First-principles data

SCAN run on Br3 Cl1 Cr2 I2, two-dimensional crystal, isotropic in-plane strain of +0.5% (remark: doubtful) finished: ionization potential = 6.82 eV
LDA run on ordered InTe₀.₅Se₀.₅, two-dimensional crystal, +1% in-plane uniaxial strain perpendicular to the shortest lattice vector (remark: doubtful) finished: ionization potential = 5.44 eV
revPBE run on Br2 Ge1, two-dimensional crystal finished: ionization potential = 6.63 eV
revPBE run on CoBr2, sheet finished: ionization potential = 5.68 eV
WC run on Sn2NBr, sheet, +1.6% uniaxial strain in its plane, at right angles to a shortest lattice vector, other dimensions held finished: ionization potential = 5.58 eV
PBE+SOC run on VReS4, sheet, on the lattice of MoReS4 finished: ionization potential = 5.61 eV
MS2 run on Ge1 Sb2 Te4, two-dimensional crystal (remark: doubtful) finished: ionization potential = 4.64 eV
GGA-PBEsol run on Ge1 S1 Se1, two-dimensional crystal, isotropic in-plane strain of +3% (remark: doubtful) finished: ionization potential = 6.32 eV
r2SCAN+rVV10 run on ordered MoS₁.₅Se₀.₅, two-dimensional crystal (remark: doubtful) finished: ionization potential = 5.76 eV
GGA-PBE run on S8 Sn3 Zr1, two-dimensional crystal, ΔL/L0 = +1.5% along the in-plane direction orthogonal to a shortest lattice vector, other dimensions clamped finished: ionization potential = 6.63 eV
HSE06 run on S1 Se5 Sn3, two-dimensional crystal (remark: doubtful: the run may have ended in a false, metastable or unconverged electronic or spin state) finished: ionization potential = 6.72 eV
LDA run on Bi1 Sb1 Sn1 Te4, two-dimensional crystal finished: ionization potential = 5.12 eV
HSE06 run on Bi1 Sb1 Te3, two-dimensional crystal finished: ionization potential = 5.55 eV
LDA run on O1 Sn1, two-dimensional crystal finished: ionization potential = 5.76 eV
GGA-PBE run on BiGaSeTe2, sheet, on the lattice of BiSbSeTe2 finished: ionization potential = 5.46 eV
rSCAN run on Pt3 S5 Se1, two-dimensional crystal, isotropic in-plane strain of +1.5% (remark: doubtful) finished: ionization potential = 6.69 eV